First-principles data

With MS1, we obtain for MnNi3TeSe3 in R3m (remark: doubtful: it includes the strain energy of another functional's geometry) a formation energy referenced to the P-43m phases of MnNi$_3$Se$_4$ and MnNi$_3$Te$_4$ of 12.73 meV per atom.